| compound | system | functional | DOS near E_F (about ±0.2 eV) [states/eV per atom] |
|---|---|---|---|
| Ge2SSe3 | sheet | DFT-LDA | 0.278 |